Q: What does PBE+D4 give for a free-standing 2D crystal of monoclinic ordered In₀.₇₅Ga₀.₂₅Se₀.₇₅S₀.₂₅ [Pm] (number of layers: 3) (remark: doubtful)?
A: The IP is 5.18 eV.

Q: What does DFT (PBE) give for monoclinic TaWC₂ [C2/m]?
A: The DOS near E_F (about ±0.2 eV) is 0.336 states/eV per atom.

Q: What does PBE+D3(BJ) give for monoclinic arsenic telluride [C2/m]?
A: The average spacing between adjacent layers is 6.989 angstrom.

Q: What does DFT (PBE) give for the rhombohedral ordered Hf₀.₅Zr₀.₅(10-10) surface [R-3m] (d_slab = 6.3 Å)?
A: The DOS near E_F (about ±0.2 eV) is 1.274 states/eV per atom.

Task: estimate the DFT-LDA result for a neutral missing N atom (next to 3 Ge and 1 Sn) in orthorhombic SnGe₂N₄ [Imma] (28-atom cell, chemical potentials of the pure elements) (remark: doubtful: it includes the strain energy of another functional's geometry).
Answer: E_form 2.07 eV

Q: What does DFT-LDA give for substitutional S on the N site in gamma-germanium nitride (1/16 substitution) (remark: doubtful: it includes the strain energy of another functional's geometry)?
A: The substitution energy E_sub is 2.63 eV.

Task: estimate the DFT (PBE) result for TaNbP2 [Cm].
Answer: incompressibility 198 GPa

In the lab, bulk HfSiO4 (amorphous) shows a band gap of 6.0 eV.
Task: estimate the DFT (PBE) result for the cubic hafnium silicate(1 1 0) surface [F-43m] (d_slab = 11.7 Å).
Answer: computed energy band gap 0.77 eV

Task: estimate the DFT (PBE) result for monoclinic In₃Ga₃TeSe₅ [Pm].
Answer: formation energy per atom -0.36 eV atom⁻¹

Task: estimate the DFT (PBEsol) result for the orthorhombic TiMoSi₂(1 0 0) surface [Imm2] (d_slab = 6.2 Å).
Answer: DOS near E_F (about ±0.2 eV) 0.642 states/eV per atom

In the lab, In0.5Al0.5N (alloy, wurtzite, P63mc) shows an optical gap of 2.56 eV (film, sputtered on sapphire, degenerate n-type 10^20-10^21 cm-3, Burstein-Moss shifted).
Task: estimate the AM05 result for a neutral missing N atom (next to 1 Al and 3 In) in trigonal ordered In₀.₅Al₀.₅N [P3m1] (biaxially strained by +1.6% in the (0001) plane (ordered-cell indices), supercell of 36 atoms).
Answer: computed widest DOS gap near the Fermi level E_F 1.868 eV and computed occupied-unoccupied gap 0.000 eV

In the lab, undoped TlBiS2 (R-3m) shows a band gap of 0.4 eV.
Q: What does r2SCAN meta-GGA give for a neutral missing Bi atom in rhombohedral thallium bismuth sulfide [R-3m] ((0001)-oriented, in-plane biaxial strain of +1.5%, supercell size 28 atoms)?
A: The computed widest DOS gap near the Fermi level E_F is 1.144 eV and the computed occupied-unoccupied gap is 0.000 eV.

Q: What does r2SCAN meta-GGA give for Ge substituting for P in HfPN3 [Amm2] (1 in 6) (remark: doubtful: the moment doesn't fit the electron count, so bands are partly filled on this k-mesh)?
A: The M_tot per cell is 0.630 Bohr magnetons and the highest spin magnetic moment among all atomic sites is 0.044 Bohr magnetons.

Task: estimate the SevenNet-0+D3(BJ) (machine-learned potential) result for the monoclinic GaAlO₃(0 1 0) surface [Cc] (d_slab = 11.2 Å).
Answer: E_surf 1.15 J/m^2

Task: estimate the r2SCAN meta-GGA result for substitutional Zn on the Ag site in monoclinic AgAl₅ [C2/m] (1/6 substitution).
Answer: substitution energy E_sub 0.15 eV

Task: estimate the DFT (PBEsol) result for the (100) surface of MnP-type IrSi [Pnma] (11.1 Å film).
Answer: average nearest-neighbour interatomic distance 2.383 angstrom, slab thickness d between the centres of the outermost atoms 9.977 angstrom and shortest interatomic distance 2.350 angstrom

Task: estimate the DFT (PBE) result for the monoclinic NiPt(1 0 0) surface [C2/m] (d_slab = 17.4 Å).
Answer: DOS near E_F (about ±0.2 eV) 1.550 states/eV per atom, electron spin polarization in an energy window around E_F -63.49 % and highest spin magnetic moment among all atomic sites 0.857 Bohr magnetons

Q: What does DFT (PBEsol) give for substitutional B on the Si site (site 1 of 3) in monoclinic ordered Sn₁.₅Si₁.₅N₄ [Pm] (1/6 substitution)?
A: The M_tot per cell is 1 Bohr magnetons and the highest spin magnetic moment among all atomic sites is 0.147 Bohr magnetons.

Q: What does PBE+D3 give for substitutional Sn on the In site (site 1 of 2) in gamma-indium monoselenide (1/14 substitution) (remark: doubtful: it includes the strain energy of another functional's geometry)?
A: The substitution energy E_sub is 0.91 eV.

Task: estimate the PBE+D3(BJ) result for a free-standing 2D crystal of trigonal MoSSe [P-3m1] (layer count 1) (remark: doubtful).
Answer: electron affinity 3.56 eV

When undoped BN (h-BN, P63/mmc) is measured, the band gap is 6.1 eV.
Task: estimate the DFT-LDA result for neutral O at an interstitial site in orthorhombic boron nitride [Fmm2] (supercell size: 24 atoms).
Answer: computed widest DOS gap near the Fermi level E_F 2.846 eV and computed occupied-unoccupied gap 2.846 eV

Task: estimate the DFT-LDA result for the orthorhombic ordered Ta₀.₅Nb₀.₅B(0 1 0) surface [Amm2] (d_slab = 4.9 Å).
Answer: DOS near E_F (about ±0.2 eV) 0.760 states/eV per atom

Q: What does DFT (PBE) give for a neutral missing Ge atom in zinc blende Si₀.₅Ge₀.₅ (32-atom supercell, Ge-rich conditions) (remark: doubtful: it includes the strain energy of another functional's geometry)?
A: The E_form is 3.45 eV.

Q: What does r2SCAN meta-GGA give for the trigonal TiCrAlC(10-10) surface [P-3m1] (d_slab = 5.1 Å) (remark: doubtful: it includes the strain energy of another functional's geometry)?
A: The E_surf is 2.74 J/m^2.

Q: What does HSE06@PBE give for the (100) surface of LiC [Immm] (5.4 Å film)?
A: The computed E_g^dir is 4.641 eV.

Task: estimate the DFT (PBEsol) result for monoclinic GST [Cm].
Answer: atomic volume 30.0 Å^3/atom

Q: What does PBE+D3(BJ) give for P substituting for Se (site 1 of 3) in InGa3Se3S [P3m1] (1 in 12)?
A: The substitution energy E_sub is 1.42 eV.

In experiments on ZnO (wurtzite, P63mc), the electron affinity is 4.57 eV (298 K).
Q: What does DFT (PBE) give for the tetragonal zinc oxide(1 0 0) surface [P4₂/mnm] (d_slab = 11.0 Å)?
A: The electron affinity is 4.62 eV.

Task: estimate the DFT (PBEsol) result for Na2TaNbO6 [C2].
Answer: formation energy per atom -2.61 eV atom⁻¹

Task: estimate the HSE06@PBE result for a neutral W-on-Mo antisite (site 1 of 3) in WMo3S8 [Pmm2] (24-atom cell).
Answer: computed widest DOS gap near the Fermi level E_F 1.308 eV and computed occupied-unoccupied gap 1.308 eV

Q: What does MACE-MPA-0 (machine-learned potential) give for the tetragonal CeAgCuGe₂(1 0 0) surface [I-4m2] (d_slab = 4.2 Å)?
A: The E_surf is 1.03 J/m^2.

Task: estimate the EAM (force field) result for TiWAl6 [C2/m] (remark: doubtful: it relaxed to a cell whose proportions differ from the given one's by over 8%).
Answer: minimum optical phonon frequency ω_min at the Γ point (imaginary modes negative) 76.11 cm-1